Calculated properties

Calculations on MgGaF5 (space group P2_12_12_1, No. 19) (at 600 kelvin) with r²SCAN yield a frequency below which heat is carried (50%) of 63 cm-1 and a frequency below which heat is carried (90%) of 153 cm-1.